First-principles data

According to DFT-LDA, VNi6Ge6 [P6/mmm, no. 191] has a DOS within ~0.4 eV of E_F of 0.582 states/eV per atom, a spin polarization around the Fermi energy of -8.52 % and a largest on-site spin moment of 1.944 μB.